DFT results

Calculations on monoclinic Rh₂IrTe₃S₆ (C2/m) with PBEsol (remark: doubtful: the cell and its end members may not have kept one structure) yield an energy of mixing from RhTeS2 and IrTeS2 in the R-3m structure of -0.204 meV/atom.